Simulation summary

When a (100) slab in vacuum with 8 cation layers cleaved from bulk rock-salt MgO (space group Fm-3m) (in-plane lattice constants optimized, areas taken before relaxation, unpassivated) is calculated with r2SCAN+rVV10 (remark: not checked against measurements), the eff. coordination no., cation layer 1 from the surface, avg. of both faces is 5.0, the eff. coordination no., cation layer 2 from the surface, avg. of both faces is 6.0, the eff. coordination no., cation layer 3 from the surface, avg. of both faces is 6.0 and the eff. coordination no., cation layer 4 from the surface, avg. of both faces is 6.0. We ran LAK + Boltzmann transport with a constant mean free path on I (No. 71) (r2SCAN-optimized geometry with lattice parameters a < b < c) (remark: the same calculation in r2SCAN missed its lab check; without dispersion, so weakly bound layers or chains may lie too far apart; the lattice has imaginary phonons at 295 K in one or more functionals; a component's sign depends on the scattering that is assumed; so anisotropic that a polycrystal's value can lie far from the mean; numerically unsure, as it hardly conducts in one direction) and found that its low-field ordinary Hall constant at 295 K for a field applied along the a direction (positive if hole-like) is 13.1 ×10⁻¹⁰ m³/C, its ordinary Hall effect (OHE) coefficient in a weak b-axis magnetic field at 295 K (negative for electrons) is -0.294 ×10⁻¹⁰ m³/C, its ordinary weak-field Hall coefficient at 295 K with the field along the c axis (negative for electron-like carriers) is 2.42 ×10⁻¹⁰ m³/C and its directionally averaged low-field Hall coefficient R0 at T = 295 K is 5.08 ×10⁻¹⁰ m³/C. When the splitting of the Si–Si linkage in Si(OH)3-SiH3 (a molecular model of silicon) by the combined action of HF and H3O⁺ in water (3 additional explicit water molecules, 1 M preassociated etchant, associative pathway) is calculated with ωB97M-V/SMD//B3LYP-D4 (remark: this method missed its lab check), the electronic part (gas phase) of the Gibbs activation barrier at 25 °C is 125.6 kJ/mol, the continuum solvation correction ΔΔG_solv to the free-energy barrier at 25 °C is -104.0 kJ/mol, the vibrational zero-point term in the activation Gibbs energy at T = 25 °C is 18.4 kJ/mol, the thermal enthalpy contribution to ΔG‡ at 25 °C is -1.1 kJ/mol and the entropy correction (-TΔS) to the Gibbs activation energy at 25 °C is 55.3 kJ/mol. We ran ωB97M-V//ωB97X-D3(BJ) on gaseous Et2S (name: diethyl sulfide) and found that its energy of the optimised cation relative to the vertically ionised molecule is -0.09 eV. When a Ga atom (bonded to 4 O; 3.43 Å from the defect) at an O vacancy (charge 0; the missing O was bonded to 3 Ga; nearest metals Ga at 1.5 Å, Ga at 1.6 Å, Ga at 2.3 Å, In at 3.1 Å and Ga at 3.4 Å) in a-In-Ga-O (cation ratio In:Ga = 1:5) is calculated with LAK on r2SCAN geometries (remark: such values missed their lab check; a learned potential made the glass), the C_Q(⁷¹Ga) is 10.5 MHz. When the reaction RuCp2 → C10H9Ru* + H* (by C-H scission, with the H going to the surface's N; RuCp2 = bis(cyclopentadienyl)ruthenium) at a full inhibitor layer of trimethoxy(propyl)silane (bound by Si(nPr)(OMe)3 → SiC5H13O2* + CH3O*; 1.7 per nm²) on clean (100) surface of TiN (10 Pa gas pressure, 1.78 nm² cell) is calculated with transition-state theory on rev-vdW-DF2//r2SCAN+rVV10 (remark: not checked against measurements; the product can fall back, so it assumes a further step that takes 1 s; with estimated vibrations), the log10(net TOF / s⁻¹) at 150 °C, without competing reactions is -29.6, the log10(net TOF / s⁻¹) at 250 °C, without competing reactions is -26.3 and the log10(net TOF / s⁻¹) at 350 °C, without competing reactions is -24.0. We ran DFT (r2SCAN) on an O atom (bonded to 1 Ga and 2 Zn; 2.94 Å from the defect) at an O vacancy holding one H (charge -1; as H on metal; the missing O was bonded to 2 In and 1 Ga; nearest metals Ga at 2.0 Å, In at 2.6 Å, In at 2.9 Å, Ga at 2.9 Å and Zn at 3.3 Å) in reduced-density amorphous InGaZnO4 (ρ = 5.53 g cm⁻³) (remark: such values missed their lab check; a learned potential made the glass; metals trap two of the electrons, and in HSE06 such forms are almost never as stable as charge +1; the sign means little, as η is near 1) and found that its ¹⁷O C_Q is 3.54 MHz and its ηQ is 1. We ran PBEsol + Boltzmann transport with a constant relaxation time on Ba3Pt4Al4 (Cmcm) (r2SCAN structure, axes b < a < c) (remark: the same calculation in r2SCAN missed its lab check on Hall coefficients for a constant mean free path) and found that its low-field ordinary Hall constant at 295 K for a field applied along the a direction (positive if hole-like) is -8.47 ×10⁻¹⁰ m³/C, its ordinary Hall effect (OHE) coefficient in a weak b-axis magnetic field at 295 K (negative for electrons) is -11.1 ×10⁻¹⁰ m³/C, its ordinary weak-field Hall coefficient at 295 K with the field along the c axis (negative for electron-like carriers) is 3.77 ×10⁻¹⁰ m³/C and its directionally averaged low-field Hall coefficient R0 at T = 295 K is -5.28 ×10⁻¹⁰ m³/C. We ran DFT (r2SCAN) on a Zn atom (bonded to 4 O; 3.02 Å from the defect) at an O vacancy holding two H (charge 0; as two H on metals; the missing O was bonded to 2 In and 2 Zn; nearest metals In at 2.1 Å, Zn at 2.2 Å, Zn at 2.3 Å, In at 2.3 Å and Zn at 3.3 Å) in a-In-Zn-O (cation ratio In:Zn = 2:1) (remark: such values missed their lab check; a learned potential made the glass; the sign means little, as η is near 1) and found that its electric quadrupole interaction constant C_Q(⁶⁷Zn) is -20.7 MHz and its ηQ is 0.90. We ran optB88-vdW//r2SCAN+rVV10 on the reaction WCl5 → WCl5* (between the inhibitors) at a full inhibitor layer of butanethiol (bound by BuSH → C4H9* + S* + ½ H2; 2.7 per nm²) on bare W(110) (1.48 nm² cell) (remark: not checked against measurements; the inhibitors move aside, over an unknown barrier; the top may be a constrained point on the way into the layer) and found that its TS energy relative to separated reactants is -1.20 eV. We ran r2SCAN+rVV10 on the reaction MoCl5 → MoCl4* + Cl* (dissociative adsorption) on bare Ru(0001) (1.01 nm² cell) (remark: not checked against measurements) and found that its pre-reaction adsorption energy, negative when bound is -5.96 eV and its reaction energy ΔE, separated reactants → product, at the most favorable site found is -6.79 eV. We ran rev-vdW-DF2 on WO(OH)/t-WSi2(112) (Si-terminated) (remark: some starts fell apart, so it may be short-lived) and found that its net atoms-in-molecules (AIM) charge of the adsorbate is -0.69 e, its ΔΦ (after minus before adsorption) at one adsorbate per 1.24 nm² is -0.09 eV and its highest harmonic vibrational frequency of the adsorbate is 3724 cm-1. We ran transition-state theory on rev-vdW-DF2//r2SCAN+rVV10 on the reaction N-H* + SiMe2(tBu)(NMe2) → N-SiMe2(tBu)* + HNMe2 (SiMe2(tBu)(NMe2) = (tert-butyl)(dimethylamino)dimethylsilane) on amorphous Si3N4 with surface densities of 4.3 NH2 and 4.3 NH per nm² (10 Pa gas pressure, 1.16 nm² cell) (remark: this method missed its lab check on sticking probabilities; its edge-sharing tetrahedra may be unusually reactive; one patch of a glass that a learned potential made; the slab has a lower form) and found that its log10(net TOF / s⁻¹) at 150 °C, without competing reactions is -15.0, its log10(net TOF / s⁻¹) at 250 °C, without competing reactions is -12.7, its log10(net TOF / s⁻¹) at 350 °C, without competing reactions is -11.2 and its log10(net TOF / s⁻¹) at 450 °C, without competing reactions is -10.1. When w-AlN:In with In at 33.3% of cation sites ((0001) thin film, +2% epitaxial strain, one Al32In16N48 SQS supercell, lowest unconstrained path found for ferroelectric switching of 48 f.u.) is calculated with r2SCAN+rVV10, the cell volume per cation at the saddle point is 24.68 Å^3, the c/a (TS) is 1.577 and the calculated energy band gap (at the transition state) is 2.0 eV. We ran ωB97X-D3(BJ) on gaseous Rh(OAc)2 (name: bis(acetato)rhodium) and found that its net atomic charge of rhodium in the Hirshfeld scheme is 0.52 e, its Hirshfeld charge on each acetato ligand is -0.26 e, its Hirshfeld spin population on the Rh atom is 0.97 and its Hirshfeld spin population on each acetato ligand is 0.01. We ran scalar-relativistic r2SCAN on the isolated neutral O–Au diatomic system (lowest electronic state found, relative to the separated-atom limit) (remark: not checked against measurements) and found that its interatomic potential at 0.2 Å is 9867.1 eV, its interatomic potential at 0.25 Å is 6104.3 eV, its interatomic potential at 0.3 Å is 3949.8 eV, its interatomic potential at 0.35 Å is 2643.9 eV, its interatomic potential at 0.4 Å is 1838.8 eV and its interatomic potential at 0.45 Å is 1318.6 eV. When the reaction SiHBr3* → SiHBr2* + Br* on Si-terminated C49-TiSi2(021) (axes a < c < b) is calculated with RPBE//rev-vdW-DF2 (remark: not checked against measurements), the reaction energy at infinite separation of the adsorbed species is -0.89 eV. When cyclo[CH(O)CH2CH2CHCHCH]_ad + O_ad → cyclo[CH(O)CH2CHCHCHCH]_ad + OH_ad on the (110) surface of Mo is calculated with harmonic transition-state theory on optB88-vdW//rev-vdW-DF2 (remark: the same calculation in rev-vdW-DF2 missed its lab check on barriers), the log10 of the forward rate constant in s⁻¹ at 200 °C, per site at unit coverages is -2.0, the log10 of the forward rate constant in s⁻¹ at 300 °C, per site at unit coverages is 0.6, the log10 of the forward rate constant in s⁻¹ at 400 °C, per site at unit coverages is 2.4 and the log₁₀(k_−1/s⁻¹), reverse step, per site with θ = 1 for each reacting adsorbate, T = 300 °C is 5.4. We ran PBE0-D3(BJ)//ωB97X-D3(BJ) on gaseous Mo(iPrCp)2H (name: hydridobis(isopropylcyclopentadienyl)molybdenum) (remark: not checked against measurements) and found that its vertical ionization potential is 5.85 eV, its vertical electron affinity is 0.48 eV, its EA_adiab is 0.67 eV and its E(neutral) − E(anion) at the anion's equilibrium geometry is 0.74 eV. When an O atom (bonded to 2 In and 2 Zn; 2.79 Å from the defect) at an O vacancy holding two H (charge +2; as one H on metal and a hydroxyl; the missing O was bonded to 2 In and 2 Zn; nearest metals Zn at 1.8 Å, Zn at 2.3 Å, In at 2.5 Å, In at 2.6 Å and Zn at 2.8 Å) in amorphous In-Zn oxide (In:Zn = 1:3) is calculated with DFT (r2SCAN) (remark: such values missed their lab check; a learned potential made the glass), the ¹⁷O C_Q is -1.47 MHz and the ηQ is 0.73. When an O atom (bonded to 2 Ga and 1 Zn; 3.01 Å from the defect) at interstitial H (charge -1; as H on metal; nearest metals Zn at 1.7 Å, Zn at 1.8 Å, Ga at 2.5 Å, Zn at 3.1 Å and Ga at 3.3 Å) in a-Ga-Zn-O (cation ratio Ga:Zn = 1:1) is calculated with DFT (r2SCAN) (remark: not checked against measurements; a learned potential made the glass; usually not the lowest form at this charge; without the cell's charged background, about 0.2 eV higher per unit of positive charge; with the core hole its sign may differ), the initial-state chemical shift of the O 1s binding energy from its mean in the defect-free film is 0.08 eV and the O 1s BE shift (initial state only, same atom, defective minus pristine) is -0.07 eV. We ran RPBE on r2SCAN+rVV10 geometries on a shorted capacitor of tetragonal (P4mm) PbZr0.5Ti0.5O3 (001) between Pt(001) electrodes (17 cation planes thick, ending in (Zr,Ti)O2, ordered alloy, fcc Pt strained to fit the film, abrupt single-domain model) (remark: the same calculation in HSE06 missed its lab check) and found that its φBn at the interface where P points from the electrode into the film is 1.27 eV, its electron barrier height for polarization directed toward the interface is 0.86 eV, its Schottky barrier for holes ΦBp (P away from the contact) is 1.22 eV and its Schottky barrier for holes ΦBp (P toward the contact) is 1.63 eV. We ran ωB97M-V//ωB97X-D3(BJ) on the vapor-phase ligand metathesis of AlH(CH3)2 with SiH2I2 giving Al(CH3)2I and SiH3I (remark: not checked against measurements) and found that its molar reaction enthalpy ΔrH at T = 298 K is -84.1 kJ/mol, its ΔG_rxn (100 °C, 1 bar) is -82.9 kJ/mol, its ΔG_rxn (200 °C, 1 bar) is -82.6 kJ/mol, its ΔG_rxn (300 °C, 1 bar) is -82.2 kJ/mol and its ΔG_rxn (400 °C, 1 bar) is -81.9 kJ/mol. When SiICH3(ads) → CH3(ads) + SiI(ads) on hexagonal MoSi2(10-11) (Si termination) is calculated with rev-vdW-DF2, the C-Si separation at the saddle point for the dissociating bond is 2.21 Å, the TS imaginary mode frequency with a frozen slab (absolute value) is 236 cm-1, the net charge on the adsorbate at the saddle point (Bader partitioning) is -0.31 e and the zero-point vibrational energy correction to the forward reaction barrier is -0.04 eV.